Simulation summary

HISS run on alpha-quartz SiO2 (P3_221, No. 154), interstitial fluorine next to aluminum substituting for silicon, net spin 0 μB at charge 0 and 1 μB at charge -1 (remark: the same atoms are lower as another defect; this method missed its lab check) finished: ε(0/1-) − E_v = 3.04 eV, E_c − ε(0/1-) = 5.93 eV
RPBE//rev-vdW-DF2 run on CH3CHI adsorbed on the MeCp-precovered Ru(0001) surface (1.9 MeCp/nm²), 1.59 nm² cell (remark: the same calculation in rev-vdW-DF2 missed its lab check on clean surfaces; an adsorbed state may be short-lived; the clean surface's cell may differ in width) finished: weakening of adsorption relative to the clean surface (positive if weaker) = 0.07 eV